Simulation summary

With DFT-PBEsol, we obtain for orthorhombic CdCoO$_{2}$ (Pmc2$_{1}$, #26) (spins alternating (100) planes) a largest atomic spin magnetic moment of 2.286 μB and an energy difference ΔE relative to the calculation started from ferromagnetic (FM) order of -29.01 meV per Co atom.